{"compound": "Pb2ZrTiO6", "space_group": "P4mm", "method": "r²SCAN+rVV10", "formation energy [eV atom⁻¹]": -2.7}
{"compound": "Al2HfO5", "space_group": "Cmcm", "system": "(011) surface", "method": "r2SCAN", "surface energy γ [J m-2]": 1.1}
{"compound": "Fe4Pt", "space_group": "I4/m", "system": "point defect C_i", "method": "r2SCAN", "binding energy of an extra carbon atom to the host lattice [eV]": -1.55, "relaxation volume of one C interstitial [Å3]": 7.5, "M_tot(host cell + one C atom) − M_tot(host cell) [μ_B]": -1.48}
{"compound": "Y9In3N2", "space_group": "P-3m1", "system": "(0001) surface", "method": "the study of a molecule's splitting in DFT (r²SCAN, on a path from the gas that only a learned potential relaxed)", "remark": "on (0001)", "kinetic barrier to dissociative adsorption of H2 gas with the r2SCAN meta-GGA [eV]": 0}